[r²SCAN] Ir (space group Fm-3m), free-standing (110) nanofilm (thickness 1.09 nm), number of atomic layers N = 8 (remark: this method missed its lab check on elements' work functions; magnetic here, unlike the bulk, perhaps spuriously): work function Φ = 4.78 eV
[r2SCAN+rVV10] fully strained (unrelaxed in-plane) epitaxial Ir layer on Mo(110), 3 atomic layers: WF = 5.51 eV, minimum first-layer–substrate Mo distance = 2.68 Å, Bader charge per atom in the first layer = -0.37 e, abs(ms) per atom in the topmost layer, Hirshfeld partitioning = 0.36 μB, d-band center of the top layer relative to the Fermi level = -2.05 eV
[r2SCAN+rVV10] fully strained (unrelaxed in-plane) epitaxial W layer on Pd(111), 3 atomic layers (remark: the slab's magnetism may be an artefact): WF = 5.46 eV, minimum first-layer–substrate Pd distance = 2.70 Å, Bader charge per atom in the first layer = 0.29 e, abs(ms) per atom in the topmost layer, Hirshfeld partitioning = 0.00 μB, d-band center of the top layer relative to the Fermi level = 0.18 eV
[r2SCAN+rVV10] initially bare Al(110), after adsorbing 1.1 O per nm², 0.90 nm² cell (remark: this method missed its lab check on level shifts): WF = 4.12 eV, change in work function from the unmodified surface = -0.06 eV
[RPBE on rescaled r2SCAN geometries] Cu (space group Fm-3m), free-standing (111) nanofilm (thickness 0.21 nm), 1 ML thick (remark: this method missed its lab check on elements' work functions): work function Φ = 4.69 eV
[r2SCAN+rVV10] bare Mo(110) slab, full inhibitor layer of octylphosphonic acid (bound by OctPO3H2 → PC8H18O3* + ½ H2), inhibitor coverage 5.9 nm⁻² (molecules), 1.54 nm² cell: electron work function = 2.55 eV
[r2SCAN+rVV10] fully strained (unrelaxed in-plane) epitaxial Ni layer on Ir(100), 1 ML film: WF = 4.72 eV, minimum first-layer–substrate Ir distance = 2.50 Å, Bader charge per atom in the first layer = 0.18 e, abs(ms) per atom in the topmost layer, Hirshfeld partitioning = 0.75 μB, d-band center of the top layer relative to the Fermi level = -1.53 eV
[rev-vdW-DF2//r2SCAN+rVV10] Rh(100) + 13.9 O/nm² (adsorbed on the bare surface), 1.15 nm² supercell (remark: a rebuilt layer, which a real surface needn't reach; r2SCAN+rVV10 missed its lab check on level shifts): WF = 6.67 eV, change in work function from the unmodified surface = 1.29 eV
[r2SCAN+rVV10] Ta (single atom) / free-standing pristine 1L 1T-TiS2, initial adsorption site, periodic layer of 48 atoms per supercell: work function of the atom-bearing side = 5.15 eV
[r2SCAN+rVV10] bare Ru(0001) slab, inhibitor layer of acetic acid (bound by AcOH → C2H3O2* + ½ H2), inhibitor coverage 0.6 nm⁻² (molecules), 1.57 nm² cell: electron work function = 4.72 eV
[GGA-PBEsol] Pt (space group Fm-3m), free-standing (111) nanofilm (thickness 0.45 nm), number of atomic layers N = 2 (remark: this method missed its lab check on elements' work functions): work function Φ = 5.75 eV
[rev-vdW-DF2] an adlayer of (CH3)3CN on Si-terminated TaSi2(10-12), 2.04 nm² cell (remark: lies above a mixture of thinner and denser layers in rev-vdW-DF2): work function at a coverage of 3.4 per nm² = 3.47 eV, average net Bader charge on each adsorbate at 3.4 nm^-2 = -1.35 e
[r2SCAN+rVV10] pseudomorphic Co on Ir(110), 2 monolayers: WF = 4.36 eV, minimum first-layer–substrate Ir distance = 2.69 Å, Bader charge per atom in the first layer = 0.24 e, abs(ms) per atom in the topmost layer, Hirshfeld partitioning = 2.00 μB, d-band center of the top layer relative to the Fermi level = -1.75 eV
[rev-vdW-DF2] SiF(ads) layer on NiSi(010) (Ni/Si-term., b < a < c), supercell area of 1.16 nm² (remark: lies above a mixture of thinner and denser layers in rev-vdW-DF2): work function at a coverage of 3.5 per nm² = 5.75 eV, average net Bader charge on each adsorbate at 3.5 nm^-2 = 0.17 e
[r²SCAN] TiSi (space group Pnma), isolated [001] nanowire with a diameter of 0.48 nm, made, 6 atoms/cell, cell formula Ti3Si3 (remark: this method missed its lab check on elements' work functions; partly reconstructed from the ideal cut; magnetic here, unlike the bulk, perhaps spuriously): work function Φ = 3.73 eV
[rev-vdW-DF2] Al(CH3) adsorbed on Al/Co-terminated CoAl(110), supercell area of 0.91 nm² (remark: at best metastable in rev-vdW-DF2; a forced packing, past saturation): work function at a coverage of 11.0 per nm² = 3.66 eV